{"compound": "Ti3Rh4Ni", "space_group": "P4/mmm", "method": "DFT (LDA)", "remark": "doubtful: the average over energy may be far from the value at the Fermi level itself, and can even change the other way", "density of electronic states g(E) within roughly 0.4 eV on either side of the Fermi level [states/eV per atom]": 0.956}
{"compound": "Hf3AuN", "space_group": "R-3m", "system": "P substituting for N, 1 in 7", "method": "DFT (r2SCAN)", "density of electronic states g(E) within roughly 0.4 eV on either side of the Fermi level [states/eV per atom]": 0.511}
{"compound": "Sc5SbTe4", "space_group": "I4/m, tetragonal", "system": "neutral C at an interstitial site (C_{i}), 30-atom supercell", "method": "DFT-PBEsol", "density of electronic states g(E) within roughly 0.4 eV on either side of the Fermi level [states/eV per atom]": 0.568}
{"compound": "PtPd2Te6", "space_group": "P-3m1, trigonal", "system": "Br on the Te site (BrTe) (site 2 of 3), 1 of 24 replaced", "method": "DFT (r2SCAN)", "density of electronic states g(E) within roughly 0.4 eV on either side of the Fermi level [states/eV per atom]": 0.438}
{"compound": "BaIn4Ga3", "space_group": "P4/mmm, tetragonal", "method": "r2SCAN+D4+SOC", "density of electronic states g(E) within roughly 0.4 eV on either side of the Fermi level [states/eV per atom]": 0.308}
{"compound": "SnHfNb2S8", "space_group": "P2/m, monoclinic", "system": "neutral S monovacancy (VS) (next to 1 Nb and 2 Sn), 24-atom supercell", "method": "r2SCAN+D3(BJ)-ATM", "density of electronic states g(E) within roughly 0.4 eV on either side of the Fermi level [states/eV per atom]": 0.373}
{"compound": "Nb4AlC2P", "space_group": "P-6m2", "system": "Si substituting for Al, 1 in 4", "method": "hybrid DFT (HSE06)", "density of electronic states g(E) within roughly 0.4 eV on either side of the Fermi level [states/eV per atom]": 0.304}
{"compound": "Nb4Mn3Fe", "space_group": "Pmmm", "system": "neutral H interstitial, 32-atom cell", "method": "vdW-DF", "density of electronic states g(E) within roughly 0.4 eV on either side of the Fermi level [states/eV per atom]": 0.679, "spin polarization near the Fermi level [%]": 22.57, "total spin magnetic moment of the cell [Bohr magnetons]": 4.313, "highest spin magnetic moment among all atomic sites [Bohr magnetons]": 1.294}